First-principles data

Crystal	Space group	Case	Functional	Remark	Compression modulus [GPa]
Hf3Zr3AgSb2	P-62m	-	PET-OMat-S (machine-learned potential)	-	114
Nb3Ru3Ge2Si	P31m	-	PET-OMat-S (machine-learned potential)	-	194
W2MnPd9	P4/mmm	-	PET-OMat-S (machine-learned potential)	-	184
VCr2B4	Immm	-	MACE-MPA-0 (machine-learned potential)	-	316
AlTe	Fm-3m	at the lattice parameters of InTe	PBEsol	-	23
GaB2NP2	P3m1	-	SOGGA	-	171
TiLiAu	I4mm	-	SevenNet-0 (machine-learned potential)	not the ground state	78
Sn2TiS6	P-31m	-	r2SCAN+rVV10	-	36
LaMn2GeSi	I4mm	-	PET-OMat-S (machine-learned potential)	-	101
NaZnCdInS4	P1	P1 order with 80% unlike pairs	MACE-MPA-0 (machine-learned potential)	-	40
Ag4Sn	C2/m	-	r2SCAN	-	92
Mg4Bi2O	I4/mmm	-	MACE-MPA-0 (machine-learned potential)	-	42
Mg6Zn4CdSi	Cmmm	-	PET-MAD-S 1.6 (machine-learned potential)	-	54
Sc2Rh4ZnAl	R-3m	at the lattice parameters of Sc2Rh4ZnSn	PBEsol	-	140
Cs2InCl5	P4/mmm	-	PBEsol	-	12
Zn2CrO4	C2/c	-	MACE-MPA-0 (machine-learned potential)	-	52